Fe-Co compound Fe5Co2 [R-3m, rhombohedral] by DFT-r2SCAN => bulk modulus B 196 GPa
LiH2AsO4 [Pna21, orthorhombic] by DFT-r2SCAN => bulk modulus B 36 GPa
vanadium rhodium silicide (V2Rh5Si) [Pbam, orthorhombic] by DFT-r2SCAN => bulk modulus B 251 GPa
kappa-Co3AlC [Pm-3m] by DFT-r2SCAN => bulk modulus B 224 GPa
LaY2Pt [Pnma] by DFT-r2SCAN => bulk modulus B 50 GPa
MgMnTe2 [P-4m2] by DFT-r2SCAN => bulk modulus B 39 GPa
Tl2SnSb2Se6 [P-3, trigonal] by r²SCAN+rVV10 => bulk modulus B 32 GPa
vacancy-ordered double perovskite Cs2SnI6 by r²SCAN+rVV10 => bulk modulus B 14 GPa